Computed values

- SrMgZn (P-6m2), (11-20) surface plane, 4.8 Å film: MACE-MPA-0 (machine-learned potential) surface energy γ 0.54 J/m2
- Nb2Cu3Al (P63/mmc), (10-10) surface, 4.3 Å film: DFT (PBEsol) surface energy γ 2.21 J/m2